{"formula": "Cu2CdGeTe2Se2", "sg": "No. 42", "xc": "r2SCAN+rVV10", "wavenumber shift per unit pressure of the highest-lying mode [cm-1/GPa]": 5.9, "Gruneisen parameter of the highest phonon mode": 1.42, "lowest mode Grüneisen constant from 50 cm-1 upwards": -0.2, "bulk modulus of elasticity [GPa]": 60}
{"formula": "Gd2Sn2O7 (gadolinium stannate)", "sg": "No. 227", "case": "at 600 K", "xc": "r2SCAN", "phonon frequency below which 50% of the heat is carried [cm-1]": 49, "phonon frequency below which 90% of the heat is carried [cm-1]": 223}
{"formula": "B2 RhIn", "xc": "r2SCAN", "remark": "without LO-TO splitting", "ω_max(Γ) [cm-1]": 175}
{"formula": "Mg2Al3CrS8", "sg": "R-3m", "xc": "r2SCAN and HSE06", "strongest infrared line wavenumber [cm-1]": 318, "intensity of the strongest IR band [km/mol]": 3020, "infrared intensity sum [km/mol]": 7395, "highest longitudinal-optic (LO) polar mode frequency [cm-1]": 473}
{"formula": "Sr2MgBiSb", "sg": "No. 36", "xc": "r2SCAN+rVV10", "rms displacement of Bi along the a axis at 298 K [angstrom]": 0.097, "rms displacement u_rms of Bi along [010] at T = 298 K [angstrom]": 0.111, "rms vibrational amplitude of bismuth in the c direction at 298 K [angstrom]": 0.107, "rms displacement of Sb along the a axis at 298 K [angstrom]": 0.093, "rms displacement u_rms of Sb along [010] at T = 298 K [angstrom]": 0.109, "rms vibrational amplitude of antimony in the c direction at 298 K [angstrom]": 0.148}
{"formula": "AgMn2InS4", "sg": "No. 121", "xc": "r2SCAN", "vibrational free energy at 50 K [meV atom⁻¹]": 34, "vibrational free energy at 100 K [meV atom⁻¹]": 29, "vibrational free energy at 200 K [meV atom⁻¹]": 9, "vibrational free energy at 298 K [meV atom⁻¹]": -22, "vibrational free energy at 600 K [meV atom⁻¹]": -157, "vibrational free energy at 1000 K [meV atom⁻¹]": -396}
{"formula": "G-phase Hf6Ni16Si7", "xc": "r2SCAN", "vibrational free energy at 50 K [meV atom⁻¹]": 41, "vibrational free energy at 100 K [meV atom⁻¹]": 39, "vibrational free energy at 200 K [meV atom⁻¹]": 26, "vibrational free energy at 298 K [meV atom⁻¹]": 3, "vibrational free energy at 600 K [meV atom⁻¹]": -110, "vibrational free energy at 1000 K [meV atom⁻¹]": -317}
{"formula": "Li2PdP2O7", "sg": "No. 74", "case": "at 300 K", "xc": "r2SCAN", "κ_ph ∥ a [W m-1 K-1]": 4.7, "phonon thermal conductivity along b [W m-1 K-1]": 7.1, "lattice part of the thermal conductivity along c [W m-1 K-1]": 3.6}